Computed values

We ran DFT-LDA on CuGaO2 (P-6m2) and found that its average DOS within approximately ±0.2 eV of the Fermi level is 0.378 states/eV per atom, its average band velocity magnitude at E_F is 3.430 10⁵ m/s, its spin polarisation in the vicinity of the Fermi level is -67.34 % and its largest on-site spin moment is 0.255 μ_B.
We ran GGA-PBEsol on Ta2CrCN2 (P-6m2) and found that its average DOS within approximately ±0.2 eV of the Fermi level is 0.459 states/eV per atom, its orientationally averaged unscreened plasma frequency is 2.268 eV, its basal-plane Drude plasma energy ħω_p is 2.671 eV, its ρ_0λ averaged over transport directions is 23.51 10⁻¹⁶ Ω m² and its in-plane ρ_0 × λ (⊥ c) is 17.65 10⁻¹⁶ Ω m².
We ran RPBE on Hg2O (Pn-3m) (at 2 GPa) (remark: doubtful) and found that its average DOS within approximately ±0.2 eV of the Fermi level is 0.225 states/eV per atom.
We ran DFT-LDA on Ta3B2Si (P-3m1) (in the unit cell of Ta3C2Si) and found that its average DOS within approximately ±0.2 eV of the Fermi level is 0.567 states/eV per atom.
We ran r2SCAN meta-GGA on TiMoCo6 (P-6m2) (-2.4% (0001) biaxial strain) and found that its average DOS within approximately ±0.2 eV of the Fermi level is 0.753 states/eV per atom, its E(ε) − E(0) is 23.98 meV/atom and its mean in-plane stress (negative in compression) is -15.43 GPa.
When La2AgCuAs4 (P-4m2) (in the unit cell of La2AgCuSb4) is calculated with LAK, the average DOS within approximately ±0.2 eV of the Fermi level is 0.436 states/eV per atom.
We ran r2SCAN meta-GGA on LaRu2BiO6 (R32) and found that its average DOS within approximately ±0.2 eV of the Fermi level is 0.444 states/eV per atom, its spin polarisation in the vicinity of the Fermi level is -99.52 % and its largest on-site spin moment is 0.772 μ_B.
When a 2D sheet of SnCuO2 is calculated with GGA-PBE, the average DOS within approximately ±0.2 eV of the Fermi level is 0.264 states/eV per atom.
When AlZrN2 (P-3m1) (in the unit cell of AlMoN2) is calculated with GGA-PBEsol, the average DOS within approximately ±0.2 eV of the Fermi level is 0.205 states/eV per atom and the average band velocity magnitude at E_F is 7.876 10⁵ m/s.
We ran r2SCAN meta-GGA on Sr2HfRuO6 (I4/m) and found that its average DOS within approximately ±0.2 eV of the Fermi level is 0.268 states/eV per atom, its spin polarisation in the vicinity of the Fermi level is -100 % and its largest on-site spin moment is 1.122 μ_B.
When HfWMo2N4 (P3m1) is calculated with MS2, the average DOS within approximately ±0.2 eV of the Fermi level is 0.352 states/eV per atom.
We ran r2SCAN meta-GGA on ordered Si2.5Ge1.5C (I-4m2) ((001) plane strained biaxially by +3%, remaining dimensions unchanged) and found that its average DOS within approximately ±0.2 eV of the Fermi level is 0.068 states/eV per atom.